Calculations on P substituting for Cu at the metastable form of the coincidence interface of Al-terminated θ-CuAl2(001) with N-terminated WC-type TaN(0001) (one solute atom per 1.08 nm², matched at 3:15 surface cells, rotated by 15°, TaN strained by 0.1% and -3.7%) with r²SCAN (remark: not checked against measurements; an idealized interface, with no sites tried inside the TaN; the clean interface may be only metastable; a lower structure may exist; the fracture surfaces are metastable; a lower, rearranged form isn't counted; may depend strongly on the coverage; the conductor would break within itself first) yield a free-surface segregation energy from a substitutional site in bulk CuAl2 (negative if bound) (solute on the CuAl2 fracture surface) of -1.69 eV.
Calculations on substitutional cobalt on the titanium site in rutile (TiO2) (charge -2, spin 3/2, about D2h symmetry, nucleus: O with 2 Ti at 1.86 to 1.87 Å and 1 Co at 2.08 Å, 2.08 Å from the atom with the most spin, mean of 4 alike) with r²SCAN on HSE06 geometries (remark: in a test radical the isotropic part was over 25% off the all-electron value) yield an isotropic ¹⁷O hyperfine coupling a of -13.3 MHz and an axial ¹⁷O hyperfine coupling b (A∥ = a + 2b) of -2.44 MHz.